| crystal | system | functional | remark | G(top) − G(bottom) at 25 °C for the two points that set the ωB97M-V barrier [kJ/mol] |
|---|---|---|---|---|
| F⁻-induced cleavage of the Ge–O bond in a Ge(OH)₃-OSiH₃ cluster representing the oxide of SiGe in water | 1 further explicit water, etchant at 1 mol/L, associative path | B3LYP-D4/C-PCM | this method missed its lab check; with so few waters the barrier may be far off | 55.1 |
| aqueous-phase reaction of HF plus HCl with the low-k SiCOH model cluster Si(OSiH₃)(CH₃)₂–OSiH₃ that breaks the Si–O bond | 3 further explicit waters, etchant at 1 mol/L, its parts already together, associative path | B3LYP-D4/C-PCM | this method missed its lab check | 88.3 |
| Si-Ge bond oxidation in an aqueous medium with H₂O₂ as the oxidizing agent (SiGe represented by a Si(GeH₃)(SiH₃)(OH)-GeH₃ cluster) | 3 further explicit waters, etchant at 1 mol/L, multistep oxidation | B3LYP-D4/C-PCM | this method missed its lab check; ωB97M-V's barriers for Ge and SiGe are far above those from measured etch rates | 94.9 |
| aqueous cleavage of the Si-N bond of Si(OSi(OH)3)(OH)2-NHSiH3 (a cluster model of nitride with silica on it) by F⁻ with NH4⁺ | 3 further explicit waters, etchant at 1 mol/L, its parts already together, associative path | B3LYP-D4/C-PCM | this method missed its lab check; ωB97M-V's Si-N barriers are far below those from measured etch rates | 38.2 |
| attack of HF₂⁻, accompanied by NH₄⁺, that cleaves the Ge–Si bond of GeH(OH)₂-SiH₃ (a molecular model of SiGe) in water | 3 further explicit waters, etchant at 1 mol/L, its parts already together, associative path | B3LYP-D4/C-PCM | this method missed its lab check; ωB97M-V's barriers for Ge and SiGe are far above those from measured etch rates | 166.2 |
| HF-induced splitting of TaO(OH)₂-OTaO(OH)₂ (Ta₂O₅ model cluster) at its Ta–O bond under aqueous conditions | no further explicit waters, etchant at 1 mol/L, a path on which the metal first binds the new group | B3LYP-D4/C-PCM | this method missed its lab check; the metal has fewer neighbors than in many solids, so may react far more easily than its film; the metal may hold too few waters; ωB97M-V's barriers on metals are below measured ones; forms with a further bridge, which can be much lower, were left out | 56.1 |
| the aqueous cleavage of the Si-C bond of SiF3-CH2SiH3 (a cluster model of SiC or SiCO) by NH2O⁻ | 3 further explicit waters, etchant at 1 mol/L, associative path | B3LYP-D4/C-PCM | this method missed its lab check | 138.3 |
| the aqueous cleavage of the Si-O bond of Si(C(CH3)3)(CH3)2-OSiH3 (a cluster model of a silylated oxide or low-k film) by HF | 3 further explicit waters, etchant at 1 mol/L, direct path with no adduct | B3LYP-D4/C-PCM | this method missed its lab check | 136.1 |
| Hf-O bond cleavage in the Hf(OH)₃-OTi(OH)₃ cluster model of doped or mixed HfO₂ by H₃PO₄ in aqueous solution | 3 further explicit waters, etchant at 1 mol/L, a path on which the metal first binds the new group | B3LYP-D4/C-PCM | this method missed its lab check; the metal has fewer neighbors than in many solids, so may react far more easily than its film; the metal may hold too few waters; ωB97M-V's barriers on metals are below measured ones; forms with a further bridge, which can be much lower, were left out | 84.9 |
| aqueous scission of the Si-C bond in Si(OH)F₂-CH₂SiH₃, modelling SiC or SiCO, by a pair of HF molecules | 3 further explicit waters, etchant at 1 mol/L, its parts already together, associative path | B3LYP-D4/C-PCM | this method missed its lab check; B3LYP-D4 and ωB97M-V disagree, so the saddle may be misplaced | 166.8 |
| HF₂⁻ attack on cluster-modeled low-k organosilicate (Si(CH₃)(OH)₂-OSiH₃) in water with Si-O bond rupture | 1 further explicit water, etchant at 1 mol/L, associative path | B3LYP-D4/C-PCM | this method missed its lab check; with so few waters the barrier may be far off | 67.3 |
| aqueous cleavage of the Si-O bond of Si(OH)2-O in the ring Si(OH)2O(SiH2O) (a cluster model of strained SiO2) by HF2⁻ with NH4⁺ | 3 further explicit waters, etchant at 1 mol/L, its parts already together, associative path | B3LYP-D4/C-PCM | this method missed its lab check | 21.3 |
| aqueous cleavage of the Si-O bond of Si(CH=CH2)(CH3)2-OSiH3 (a cluster model of a silylated oxide or low-k film) by HF2⁻ | 3 further explicit waters, etchant at 1 mol/L, associative path | B3LYP-D4/C-PCM | this method missed its lab check | 91.4 |
| rupture of the Si–N bond of SiF₃-NHSiH₃ (a molecular model of silicon nitride) by the HF₂⁻ anion together with the NH₄⁺ cation in water | 3 further explicit waters, etchant at 1 mol/L, its parts already together, associative path | B3LYP-D4/C-PCM | this method missed its lab check; ωB97M-V's Si-N barriers are far below those from measured etch rates | 34.3 |
| Si–C bond cleavage in the SiC or SiCO cluster model SiF₃-C(SiH₃)₃ by HF in aqueous solution | 3 further explicit waters, etchant at 1 mol/L, associative path | B3LYP-D4/C-PCM | this method missed its lab check | 159.0 |
| the aqueous oxidation of the Si-Ge bond of Si(GeH3)(OH)2-GeH3 (a cluster model of SiGe) by HO2⁻ | 4 further explicit waters, etchant at 1 mol/L, multistep oxidation | B3LYP-D4/C-PCM | this method missed its lab check; ωB97M-V's barriers for Ge and SiGe are far above those from measured etch rates | 35.0 |
| Ge–O bond cleavage of the Ge(GeH₃)₃–OGeH₃ cluster (native GeOx model) by HF₂⁻ in water | 3 further explicit waters, etchant at 1 mol/L, associative path | B3LYP-D4/C-PCM | this method missed its lab check | 70.3 |
| the aqueous cleavage of the Si-O bond of Si(OH)3-OSi(OSiH3)3 (a cluster model of SiO2) by water (helped by H3PO4) | 3 further explicit waters, etchant at 1 mol/L, associative path | B3LYP-D4/C-PCM | this method missed its lab check | 63.3 |
| the aqueous cleavage of the Si-Ge bond of Si(GeH3)2(OH)-GeH3 (a cluster model of SiGe) by OH⁻ with N(CH3)4⁺ | 3 further explicit waters, etchant at 1 mol/L, its parts already together, associative path | B3LYP-D4/C-PCM | this method missed its lab check; ωB97M-V's barriers for Ge and SiGe are far above those from measured etch rates | 65.0 |
| aqueous-phase reaction of HF with SiF₃-SiH₂F (Si cluster model) that breaks the Si-Si bond | 3 further explicit waters, etchant at 1 mol/L, associative path | B3LYP-D4/C-PCM | this method missed its lab check | 118.8 |
| oxidation of Si(OH)-H at its Si-H bond, on an edge of an H-capped ten-atom cage cluster of silicon mimicking the (100) face, by H₂O₂ with HCl in aqueous solution | 3 further explicit waters, etchant at 1 mol/L, its parts already together, multistep oxidation | B3LYP-D4/C-PCM | this method missed its lab check | 105.4 |
| splitting of the germanium model compound GeH₂(GeH₃)-GeH₃ at the Ge-Ge bond by the OH⁻ anion in water | 1 further explicit water, etchant at 1 mol/L, direct path with no adduct | B3LYP-D4/C-PCM | this method missed its lab check; with so few waters the barrier may be far off; ωB97M-V's barriers for Ge and SiGe are far above those from measured etch rates | 92.9 |
| the aqueous cleavage of the Zr-O bond of ZrF3-OSi(OH)3 (a cluster model of a silicate of Zr) by HCl | 3 further explicit waters, etchant at 1 mol/L, its parts already together, a path on which the metal first binds the new group | B3LYP-D4/C-PCM | this method missed its lab check; the metal has fewer neighbors than in many solids, so may react far more easily than its film; the metal may hold too few waters; ωB97M-V's barriers on metals are below measured ones; forms with a further bridge, which can be much lower, were left out | 49.5 |
| aqueous cleavage of the Sn-O bond of Sn(OH)3-OSn(OH)2CH3 (a cluster model of a tin-oxo resist) by H2O2 (keeping its O-O bond) | 3 further explicit waters, etchant at 1 mol/L, a path on which the metal first binds the new group | B3LYP-D4/C-PCM | this method missed its lab check; the metal has fewer neighbors than in many solids, so may react far more easily than its film; the metal may hold too few waters; ωB97M-V's barriers on metals are below measured ones; forms with a further bridge, which can be much lower, were left out | 44.2 |